Computed values

Compound; Symmetry; Method; Result
YTiO₃F; C2/m; DFT-r2SCAN; effective mass of electrons along the crystallographic b axis 1.8 m_e
NaNbAs₂O₇; P1; DFT-r2SCAN; "effective mass mn* for electrons 12° away from [110] 2.3 m_e; effective mass mn* for electrons 10° away from [1−10] 5.8 m_e; electron effective mass in a direction tilted 5 degrees from the perpendicular to the ab plane 15 m_e"